Computed values

Within a mean-field microkinetic model on rev-vdW-DF2 (worse than guessing on published processes), the thermal ALD cycle RhCl3 / purge / H2O / purge for Rh on Rh(111) (doses: 10 Pa for 2 s then 100 Pa for 10 s, with 5 s purges) (remark: this model missed its lab check; by-products leave only because the model's crowding weakens their binding; unlimited, CVD-like growth from an endless supply of gas, with solid RhO2 favoured; growth may be false, as a reactant would probably just condense) is found to have a net Rh gain per ALD cycle at a substrate temperature of 400 °C of 39 atoms/nm². Within a mean-field microkinetic model on rev-vdW-DF2 (worse than guessing on published processes), thermal ALD of RhSi on Si-terminated MnP-type RhSi(011) (b < a < c) using CpRh(C2H4)2 followed by Si3H8 (doses: 10 Pa for 2 s then 100 Pa for 10 s, with 5 s purges) (remark: this model missed its lab check; the model has no sink for the precursor's carbon, so any that stays limits growth; self-limited growth, with solid C favoured) is found to have a net Rh gain per ALD cycle at a substrate temperature of 300 °C of 1.5 atoms/nm², a net Si gain per ALD cycle at a substrate temperature of 300 °C of 2.0 atoms/nm², a net Rh gain per ALD cycle at a substrate temperature of 400 °C of 3.5 atoms/nm² and a net Si gain per ALD cycle at a substrate temperature of 400 °C of 4.7 atoms/nm².